Compound & Space group & Functional & Remark & Result \\
\hline
SrLaCuTeS2 & Cmcm & r2SCAN+rVV10 & - & 5d orbital population per La atom (occupied states) 1.9; 4f orbital population per La atom (occupied states) 0.2; occupied La 4f band center relative to the valence band maximum -1.70 eV; 3d orbital population per Cu atom (occupied states) 9.8; occupied Cu 3d band center relative to the valence band maximum -2.07 eV; 5s orbital population per Te atom (occupied states) 1.7 \\
orthorhombic ErAsSe & Pnma, orthorhombic & DFT (r2SCAN) & metallic, and in good metals electrons carry most of the heat & K/μ 1.50; longitudinal speed of sound 4.39 km s⁻¹; transverse speed of sound 2.61 km s⁻¹; mean acoustic wave velocity 2.88 km s⁻¹; characteristic Debye temperature Θ 308 K; theoretical minimum κ$_{L}$ 0.69 W m⁻¹ K⁻¹ \\